We ran r²SCAN on Pd4Cu7Ag (space group P-1) and found that its mean net atomic charge of Pd from Bader analysis is -0.28 e, its mean net atomic charge of Cu from Bader analysis is 0.17 e and its mean net atomic charge of Ag from Bader analysis is -0.02 e.

We ran r²SCAN on Ni$_4$ZnAl$_3$ (space group P4/mmm) and found that its n(Ni 3d) per atom summed over filled states is 9.0, its Ni 3d-band center vs. E$_F$ (occupied states) is -2.27 eV, its n(Zn 3d) per atom summed over filled states is 10, its Zn 3d-band center vs. E$_F$ (occupied states) is -7.52 eV, its n(Al 3p) per atom summed over filled states is 2.5 and its Al 3p-band center vs. E$_F$ (occupied states) is -4.57 eV.

We ran r²SCAN+rVV10 on ReO2Cl3 (space group Pnnm) and found that its theoretical E$_g$ is 2.16 eV.

When MgCu6Zn6 (space group Immm) is calculated with r²SCAN, the compression modulus is 114 GPa.

We ran r²SCAN on HfFeCoSi$_2$ (space group I-4m2) and found that its R at λ = 450 nm is 42 %, its R at λ = 550 nm is 43 %, its R at λ = 633 nm is 47 % and its R at λ = 650 nm is 46 %.

When Mg2HgCdSe4 (space group I-42m) is calculated with r²SCAN+rVV10, the electron DOS effective mass is 0.15 m_e, the effective density of states in the conduction band at 300 K is 1.5e+18 per cm³, the splitting between the lowest and second-lowest conduction bands is 2.14 eV, the hole eff. mass is 0.91 m_e, the m$_h$* (DOS) is 1.8 m_e and the valence band effective density of states N$_v$ at 300 K is 5.9e+19 per cm³.

When PaWO$_4$ (space group I-4m2) is calculated with HSE06, the maximum absolute site-projected moment within W spheres is 1.31 Bohr magnetons.

We ran r²SCAN+rVV10 shifted to the HSE06 gap on Ca2CdBiSb (space group Cmc21) and found that its theoretical absorption onset relative to the band gap is 0.36 eV, its direct-transition absorption onset at α = 10 × 10⁴ cm⁻¹ is 1.95 eV, its direct optical absorption coefficient α at λ = 589 nm is 14 per μm and its photovoltaic efficiency limit of a 0.5 μm film from direct optical transitions is 14.0 %.

We ran r²SCAN on Ti$_4$NbRu$_5$ (space group P4/mmm) and found that its Drude plasma energy ħΩ_p is 3.85 eV, its RMS Fermi velocity is 4.94 ×10⁵ m/s, its ρλ is 17.9 ×10⁻¹⁶ Ω m², its minimum plasma frequency is 2.85 eV, its maximum plasma frequency is 4.26 eV and its ρλ product along the best axis is 14.9 ×10⁻¹⁶ Ω m².

When SnGe$_2$F$_8$ (space group C2/m) is calculated with HSE06, the theoretical E$_g$ is 4.68 eV.

When EuPtGe (space group P2$_1$3) is calculated with r²SCAN, the electric field gradient V$_{zz}$ at Eu is 4.01 ×10²¹ V/m², the asymmetry parameter η of the Eu EFG tensor is 0.00, the magnitude of the Eu quadrupole coupling constant is 87.5 MHz, the highest NQR transition frequency for Eu is 26.3 MHz, the electric field gradient V$_{zz}$ at Ge is 8.41 ×10²¹ V/m² and the asymmetry parameter η of the Ge EFG tensor is 0.00.

When La$_4$Co$_3$FeO$_{12}$ (space group P-1) is calculated with r²SCAN+U, the iron site moment is 3.90 Bohr magnetons.

When Zr$_2$NiGa$_3$ (space group Cm) is calculated with r²SCAN, the volume-normalized absorption cross section of a small nanosphere in water (400–700 nm) is 12 μm²/μm³ and the volume-normalized absorption cross section of a small nanosphere in water (700–1350 nm) is 5.7 μm²/μm³.

We ran r²SCAN+rVV10 on BaPd3Bi (space group Imma) and found that its formation energy per atom is -0.51 eV atom⁻¹.

We ran r²SCAN+rVV10 on C$_4$H$_7$ClN$_2$Na$_2$O$_4$S (space group Imma) and found that its energy above hull (E$_{hull}$) is 73 meV/atom, its cohesive energy is 4.44 eV atom⁻¹ and its theoretical density is 1.85 g/cm3.

When PrSc$_3$(BO$_3$)$_4$ (space group C2/c) is calculated with r²SCAN shifted to the HSE06 gap, the refractive index at 30° from [001] at a wavelength of 589 nm is 1.77, the index of refraction for b-polarized light (589 nm) is 1.84 and the n(589 nm) at 46° from the a axis is 1.84.

When Ta$_3$W$_2$ (space group I4/mmm) is calculated with r²SCAN, the L* (CIELAB colour) is 78, the CIELAB red-green coordinate a* is 0.00, the CIE 1976 b* coordinate is 3 and the chroma (C*$_{ab}$) is 3.

When Na$_3$LaPu$_2$Se$_6$ (space group C2/m) is calculated with r²SCAN+rVV10, the plutonium site moment is 4.82 Bohr magnetons.

We ran r²SCAN+U on Sr$_4$MnFe$_3$O$_{12}$ (space group Im-3m) and found that its logarithmic volume derivative of the magnetic moment is 0.49 and its bulk modulus B is 157 GPa.

We ran r²SCAN+rVV10 on Cu$_2$HgI$_3$Br (space group Cm) and found that its formation energy per atom is -0.28 eV atom⁻¹.

We ran r²SCAN on FeIr2Pt (space group I-4m2) and found that its reflectance dip wavelength is 700 nm and its reflectance at the dip minimum is 65 %.

We ran r²SCAN on YSc4S6 (space group Cmcm) and found that its atomic volume is 19.2 Å³ per atom.

When Y$_2$RuGeSi (space group C2/m) is calculated with r²SCAN, the formation energy per atom is -0.95 eV atom⁻¹.

We ran r²SCAN on V$_3$CoNi$_{12}$ (space group P4/mmm) and found that its total magnetic moment per atom is 0.10 Bohr magnetons per atom.

We ran r²SCAN on Mg$_2$Ag$_3$Ga$_4$ (space group C2/m) (remark: elastically unstable) and found that its single-crystal elastic constant C11 is 98.4 GPa, its single-crystal elastic constant C12 is 53.7 GPa, its single-crystal elastic constant C13 is 66.3 GPa, its single-crystal elastic constant C22 is 104 GPa, its single-crystal elastic constant C23 is 58.4 GPa and its single-crystal elastic constant C33 is 93.7 GPa.

When ordered Na$_{0.75}$Li$_{0.25}$NO$_3$ (space group R32) is calculated with r²SCAN shifted to the HSE06 gap, the n(E ⊥ c) at 589 nm is 1.69 and the refractive index n$_c$ at 589 nm is 1.36.

When ordered CdSn$_{0.5}$Ge$_{0.5}$P$_2$ (space group I-4) is calculated with r²SCAN, the single-crystal elastic constant C11 is 102 GPa, the single-crystal elastic constant C12 is 52.0 GPa, the single-crystal elastic constant C13 is 55.0 GPa, the single-crystal elastic constant C33 is 95.1 GPa, the single-crystal elastic constant C44 is 47.2 GPa and the single-crystal elastic constant C66 is 45.3 GPa.

When Ti$_4$C$_3$ (space group C2/m) is calculated with r²SCAN, the single-crystal elastic constant C46 is -10.9 GPa.

When KTlSnBr6 (space group P-31c) is calculated with r²SCAN+rVV10, the formation energy per atom is -1.05 eV atom⁻¹.

We ran r²SCAN+rVV10 shifted to the HSE06 gap on ordered Mg$_{0.5}$Cd$_{0.5}$Se (space group Cm) and found that its static index of refraction (electronic only) is 2.27, its electronic dielectric constant is 5.14, its refractive index at a wavelength of 589 nm is 2.42, its birefringence in the long-wavelength limit is 0.007, its birefringence Δn at 589 nm is 0.015 and its direct-transition absorption onset at α = 1 × 10⁴ cm⁻¹ is 2.54 eV.

We ran r²SCAN on La$_3$Fe$_2$B$_2$N$_3$ (space group I4/mmm) and found that its B–N nearest-neighbor distance is 1.44 Å, its Fe–B nearest-neighbor distance is 2.27 Å and its La–N nearest-neighbor distance is 2.58 Å.

We ran r²SCAN on Ti$_6$PtBi$_2$ (space group P-62m) and found that its electric field gradient V$_{zz}$ at Bi is 14.4 ×10²¹ V/m², its asymmetry parameter η of the Bi EFG tensor is 0.15, its magnitude of the Bi quadrupole coupling constant is 147 MHz and its highest NQR transition frequency for Bi is 24.5 MHz.